Calculated properties

monoclinic Sc3InGaN5 in Cm, No. 8, neutral point defect V_Sc (site 3 of 3), 30-site supercell / PBEsol (remark: doubtful: the moment doesn't fit the electron count, so bands are partly filled on this k-mesh) / net spin moment of the cell: 1.195 μB / largest spin moment on one atom: 0.128 μB
gamma-germanium nitride, point defect C_N, 1/16 substitution / PBEsol (remark: doubtful) / net spin moment of the cell: 0.500 μB / largest spin moment on one atom: 0.130 μB
monoclinic SnGe3Si2N8 in Pm, No. 6, point defect Al_Ge (site 2 of 3), 1/6 substitution / PW91 (remark: doubtful: the moment doesn't fit the electron count, so bands are partly filled on this k-mesh) / net spin moment of the cell: 0.690 μB / largest spin moment on one atom: 0.143 μB
monoclinic SnSiO4 in Pc, No. 7, point defect Al_Si, 1/4 substitution / RPBE / net spin moment of the cell: 1 μB / largest spin moment on one atom: 0.450 μB